Computed values

| Compound | Symmetry | Case | Functional | Remark | Result | lab value |
|---|---|---|---|---|---|---|
| Al5P4As | I-4 | - | r2SCAN | - | unit-cell parameter a 8.714 angstrom; length of lattice vector c 5.512 angstrom | - |
| MgZnGeO4 | Imma | Au(Zn) center, substituted fraction x = 1/4 | r2SCAN | - | substitutional energy 5.3 eV | - |
| Y2ScIn3Al2N8 | Pm | - | PBEsol | - | average nearest-neighbor distance around Sc (CN = 6) 2.275 angstrom; average nearest-neighbor distance around In (CN = 6) 2.310 angstrom | - |
| InGaN2 | R3m | Vac(N)[0] center (next to 3 Ga and 1 In), 28-atom supercell, referenced to the pure elements | PBEsol+D3(BJ) | doubtful: it includes the strain energy of another functional's geometry | energy of formation 2.6 eV | - |
| GaAl2PAs2 | P3m1 | - | HSE06@PBE | - | computed smallest direct gap 2.213 eV | - |
| HfTi3Si4 | Pm | W(Hf) center, substituted fraction x = 1/4 | PBE | - | substitutional energy 1.6 eV | - |
| Si5Ge3Sn2 | R3m | Sb(Sn) center (next to 4 Si), 16.7% Sb-doped | PBEsol | - | density of states within about 0.4 eV of the Fermi energy 0.201 states/eV per atom | - |
| HfSSe | P3m1 | Cl(Se) center (site 1 of 4), 25% Cl-doped | PBE+D3(BJ) | doubtful | total magnetic moment per cell 0.263 Bohr magnetons; max. atomic spin moment ms 0.084 Bohr magnetons | - |
| Mg2CdZnTe4 | P3m1 | Sb(Cd) center, substituted fraction x = 1/4 | PBEsol | - | unit-cell parameter a 4.501 angstrom; length of lattice vector c 14.92 angstrom; mean distance between the dopant and its 4 nearest neighbours 3.015 angstrom; change in cell volume per atom 1.564 % | - |
| In4As3Sb | Pmm2 | - | LDA | - | E_form -0.2 eV/atom | - |
| (11-20) CdHgZn3S5 surface | R3m | film thickness 3.9 Å | PET-OMat-S (machine-learned potential) | - | surface energy 0.2 J/m^2 | - |
| TaNbS2Se2 | Cm | nanosheet, number of layers: 1 | rev-vdW-DF2 | - | E_form -1.0 eV/atom | - |
| CaCl2 | R-3m | nanosheet, number of layers: 1 | HSE06@PBE | - | computed smallest direct gap 7.691 eV | bulk CaCl2 (Pnnm): band gap = 10.5 eV (single crystal, XPS and quantum yield) |
| (100) Zn5S4Se surface | Imm2 | film thickness 7.7 Å | PBEsol | - | surface energy 0.5 J/m^2 | - |
| Zn2PBr | P3m1 | - | PBE+D3(BJ) | - | unit-cell parameter a 3.981 angstrom; length of lattice vector c 6.823 angstrom; mass density 4.285 g/cm^3; mean NN distance 2.365 angstrom; average nearest-neighbor distance around Br (CN = 3) 2.646 angstrom | - |
| Cs2NiO2 | I4/mmm | - | LDA | - | max. atomic spin moment ms 1.088 Bohr magnetons | - |
| Sc2AlN3 | C2/c | - | RPBE | doubtful: it includes the strain energy of another functional's geometry | E_form -1.6 eV/atom | - |
| Ni2CuAl3 | P4mm | Ni(Cu)[0] center, 24 atoms per supercell | PBEsol | - | density of states within about 0.4 eV of the Fermi energy 0.370 states/eV per atom | - |
| Cs2GeCS | P-6m2 | - | PBEsol | - | unit-cell parameter a 3.576 angstrom; length of lattice vector c 11.93 angstrom | - |
| AgInI4 | P2/m | H(i)[0] center, 24 atoms per supercell | PBE+D3(BJ) | - | computed largest energy gap near the Fermi level 1.145 eV; computed energy separation between the highest filled and lowest empty states 0.000 eV | - |
| MgYAg | P-62m | - | optB88-vdW | doubtful: it includes the strain energy of another functional's geometry | E_form -0.3 eV/atom | - |
| TaRuN | P4/nmm | Vac(Ta)[0] center, 24-atom supercell, referenced to the pure elements | PBE | - | energy of formation 1.0 eV | - |
| (010) In2GaP2As surface | Imm2 | film thickness 6.1 Å | r2SCAN | - | computed smallest direct gap 1.128 eV | - |
| PtPdSe4 | P2_1/c | Pd(Pt)[0] center, 24-atom supercell, referenced to the pure elements | PET-MAD-S 1.6 (machine-learned potential) | - | energy of formation 0.0 eV | - |